First-principles data

According to DFT (r2SCAN), MgFeS2 [R-3m, rhombohedral] has a density of 3.57 g/cm³, a signed distance to the hull of all other phases (positive above) of 116 meV per atom and a cohesive energy (E_coh) of 4.07 eV atom⁻¹. According to DFT (r2SCAN), NaLiSnS3 [Cc, monoclinic] has a density of 2.82 g/cm³, a signed distance to the hull of all other phases (positive above) of 33 meV per atom and a cohesive energy (E_coh) of 3.47 eV atom⁻¹. According to DFT (r2SCAN), LaCdSn [P63/mmc, hexagonal] has a density of 7.31 g/cm³, a signed distance to the hull of all other phases (positive above) of 74 meV per atom, a cohesive energy (E_coh) of 3.41 eV atom⁻¹ and a density of states at the Fermi energy of 0.60 per eV per atom. According to DFT (r2SCAN), LiFePd2 [P4/mmm, tetragonal] has a density of 8.45 g/cm³, a cohesive energy (E_coh) of 3.87 eV atom⁻¹ and a density of states at the Fermi energy of 0.57 per eV per atom. According to DFT (r2SCAN), Co2O4H [P2/m, monoclinic] has a density of 5.80 g/cm³, a signed distance to the hull of all other phases (positive above) of 10 meV per atom, a cohesive energy (E_coh) of 4.48 eV atom⁻¹ and a density of states at the Fermi energy of 0.08 per eV per atom. According to DFT (r2SCAN), Mn4Ni4PtSn [R-3m, rhombohedral] has a density of 9.44 g/cm³, a signed distance to the hull of all other phases (positive above) of 39 meV per atom, a cohesive energy (E_coh) of 4.38 eV atom⁻¹ and a density of states at the Fermi energy of 0.41 per eV per atom. According to r²SCAN+rVV10, LuYCu2Te4 [P2/m, monoclinic] has a density of 6.96 g/cm³, a signed distance to the hull of all other phases (positive above) of 31 meV per atom and a cohesive energy (E_coh) of 4.41 eV atom⁻¹. At the r²SCAN+U level, KNiCl3 [Pm-3m, cubic] shows a density of 3.01 g/cm³ and a signed distance to the hull of all other phases (positive above) of 44 meV per atom. At the r²SCAN+rVV10 level, LaSnF7 [Pmmn, orthorhombic] shows a density of 5.26 g/cm³, a signed distance to the hull of all other phases (positive above) of 45 meV per atom and a cohesive energy (E_coh) of 5.04 eV atom⁻¹. At the r²SCAN+U level, Sr4Mn3SnO12 [Im-3m] shows a density of 5.91 g/cm³ and a signed distance to the hull of all other phases (positive above) of 56 meV per atom. According to r²SCAN+U, NiFeIO6 [P42nm] has a density of 5.80 g/cm³ and a signed distance to the hull of all other phases (positive above) of -46 meV per atom. According to DFT (r2SCAN), LiIO3 [Pna21, orthorhombic] has a density of 4.24 g/cm³, a signed distance to the hull of all other phases (positive above) of -64 meV per atom and a cohesive energy (E_coh) of 3.27 eV atom⁻¹. In experiments on LiIO3 (α, hexagonal, P63), the density is 4.5 g/cm³ (293 K).